DFT results

In experiments on bulk MgO (NaCl type, Fm-3m), the band gap is 8.0 eV. Within r2SCAN, the (110) face of MgO (magnesium oxide) (10.5 Å thick) is found to have a calculated Eg of 2.6 eV.